{"compound": "a-InGaZnO₄ (low density, 5.53 g/cc)", "system": "O atom (bonded to 2 Ga and 1 Zn; 2.72 Å from the defect) at an O vacancy (charge +2; the missing O was bonded to 1 In, 2 Ga and 1 Zn; nearest metals Ga at 2.1 Å, Ga at 2.2 Å, In at 2.5 Å, Zn at 2.8 Å and Ga at 3.7 Å)", "method": "DFT-r2SCAN", "remark": "such values missed their lab check; a learned potential made the glass", "¹⁷O C_Q [MHz]": 5.08, "asymmetry parameter η of the electric field gradient tensor": 0.12}
{"compound": "amorphous In-Ga-Zn-O (In:Ga:Zn = 1:3:6)", "system": "O atom (bonded to 2 Ga and 2 Zn; 2.79 Å from the defect) at interstitial H (charge +1; as a hydroxyl; nearest metals Ga at 2.3 Å, Zn at 2.5 Å, In at 2.6 Å, In at 2.9 Å and Ga at 2.9 Å)", "method": "DFT-r2SCAN", "remark": "not checked against measurements; a learned potential made the glass; without the cell's charged background, about 0.2 eV higher per unit of positive charge; with the core hole its sign may differ", "ΔE_B(O 1s, initial state) with respect to the pristine-film O average [eV]": -0.50, "defect-induced initial-state shift in the O 1s binding energy of the same atom [eV]": 0.02}
{"compound": "Ru(0001), with a quarter layer of O in hcp hollows (2×2)", "system": "C atom (bonded to 3 H and Pt; one of 2 alike) of intact adsorbed Pt(MeCp)Me3, coverage 0.99 per nm²", "method": "r2SCAN+rVV10", "remark": "partly dissociated, with a bond stretched by over 18%", "bonded C–H distance [Å]": 1.09, "bonded C–Pt distance [Å]": 2.04, "height relative to the topmost heavy atom of the surface before adsorption [Å]": 2.9}
{"compound": "diamond-cubic Ge", "space_group": "Fd-3m", "system": "Ni on Ge's site", "method": "DFT-r2SCAN", "N_unpaired (q = 0)": 0.0, "N_unpaired (q = -1)": 1, "N_unpaired (q = -2)": 0.0, "m_loc(Ni), q = -1, PAW-sphere projection [μB]": 0.45}